Calculated properties

Compound; Symmetry; System; Functional; Remark; Energy of formation [eV]
cubic ScLa3O; Pm-3m; neutral La monovacancy, vs. pure elements, 35 atoms/cell; PET-OMat-S (machine-learned potential); -; 1.89
ZrTa2C3; Immm; neutral C vacancy (site 2 of 2), 30-atom cell, from the pure elements; PBEsol; -; 0.73
tetragonal Ru2VMg; P4/mmm; neutral Ru monovacancy, vs. pure elements, 32 atoms/cell; r²SCAN+rVV10; -; 2.03
GeAl2O4; Ama2; neutral O vacancy (site 3 of 3), 42-atom cell, from the pure elements; r2SCAN; -; 6.32
monoclinic InTeI; C2/m; neutral Te antisite on the I site, vs. pure elements, 36 atoms/cell; r²SCAN+D3(BJ)-ATM; doubtful: it includes the strain energy of another functional's geometry; 1.83
monoclinic LaKSiSe4; P2_1; neutral Se monovacancy (site 2 of 4), vs. pure elements, 28 atoms/cell; vdW-DF-cx; doubtful: it includes the strain energy of another functional's geometry; 2.44
InAlAsSb; P3m1; neutral In-on-As antisite (next to 1 Al and 3 In), 32-atom cell, from the pure elements; r2SCAN; doubtful; 2.29
WMoSSe3; P-6m2; neutral Se vacancy (site 3 of 3), 36-atom cell, from the pure elements; r²SCAN+D3(BJ)-ATM; -; 2.99
trigonal ordered GaTe0.125Se0.75S0.125; P3m1; neutral Se monovacancy (site 5 of 6), vs. pure elements, 48 atoms/cell; rVV10; -; 2.64
rhombohedral InYNa2I6; R3; neutral Na monovacancy (site 1 of 2), vs. pure elements, 30 atoms/cell; MACE-MPA-0 (machine-learned potential); -; 2.18
cubic AlIrRuZr; F-43m; neutral Al monovacancy, vs. pure elements, 32 atoms/cell; SevenNet-l3i5 (machine-learned potential); -; 2.71
rhombohedral In2ScRbCl6; R3; neutral Rb monovacancy, vs. pure elements, 40 atoms/cell; PBEsol; -; 3.29
InAl4N5; Imm2; neutral Al interstitial, 50-atom cell, from the pure elements; r²SCAN+D3(BJ)-ATM; doubtful: it includes the strain energy of another functional's geometry; 5.27
tetragonal Ga3IrCa; I4mm; neutral Ca antisite on the Ga site (8-fold site), vs. pure elements, 25 atoms/cell; PBEsol; -; 0.79
orthorhombic ZrSb; Cmcm; neutral H interstitial defect, 36-atom cell, Sb-rich growth conditions; r²SCAN+D3(BJ)-ATM; doubtful: it includes the strain energy of another functional's geometry; -1.09
trigonal Hf2ScBa3O9; P-3m1; neutral Ba monovacancy (site 1 of 2), vs. pure elements, 30 atoms/cell; PBEsol; -; 9.35
Sr3MgCu3; P21/m; neutral Sr vacancy (6-fold site), 28-atom cell, from the pure elements; r²SCAN+rVV10; -; 1.82
Cd3Zn3STe5; P1; neutral Zn-on-Cd antisite (site 1 of 3), 24-atom cell, from the pure elements; PBEsol; -; -0.02
monoclinic lutetium pyrosilicate (Lu2Si2O7); P2_1/m; neutral O monovacancy (site 3 of 5), vs. pure elements, 44 atoms/cell; SevenNet-0 (machine-learned potential); -; 5.76
monoclinic Ge7Si5; Pm; neutral Si monovacancy (site 4 of 5), 24-atom cell, Ge-rich growth conditions; r2SCAN; -; 2.66
monoclinic ordered Cd0.2Hg0.6Zn0.2S; Cm; neutral S monovacancy (site 3 of 5), vs. pure elements, 30 atoms/cell; r²SCAN+rVV10; -; 1.40
hexagonal SnRhU; P-62m; neutral Sn monovacancy, vs. pure elements, 27 atoms/cell; r2SCAN; doubtful: it includes the strain energy of another functional's geometry; 2.63
LaIrCoO6; P312; neutral O vacancy, 27-atom cell, from the pure elements; PBEsol; -; 2.77
Ga5N4As; R3m; neutral N vacancy (site 4 of 4), 30-atom cell, from the pure elements; r2SCAN; -; 1.71
PdAu14In; Amm2; neutral H interstitial, 32-atom cell, from the pure elements; r²SCAN+SOC; doubtful: it includes the strain energy of another functional's geometry; 0.63
tetragonal Zn3Pd2Ti; P4mm; neutral Pd monovacancy (next to 4 Pd, 1 Ti and 9 Zn), vs. pure elements, 24 atoms/cell; r2SCAN; -; 1.68
tetragonal Ga2SSe2; I4_1md; neutral S self-interstitial, vs. pure elements, 50 atoms/cell; PBEsol; -; 0.30
hexagonal PdVS2; P-6m2; neutral vanadium monovacancy, vs. pure elements, 36 atoms/cell; OFR2; doubtful: it includes the strain energy of another functional's geometry; 4.24
tetragonal Au2Pd3Pt; P4/mmm; neutral Pd antisite on the Au site, vs. pure elements, 24 atoms/cell; r2SCAN; -; 0.12
tetragonal Al8NiZr2; P4/mmm; neutral Zr monovacancy, vs. pure elements, 33 atoms/cell; PET-MAD-S 1.6 (machine-learned potential); -; 2.18
monoclinic GaLa4Sb; C2/c; neutral Ga monovacancy, vs. pure elements, 24 atoms/cell; PBEsol; -; 2.14
InGa5Al2P8; Pm; neutral In-on-P antisite (site 6 of 8), 32-atom cell, from the pure elements; PBEsol; doubtful; 3.35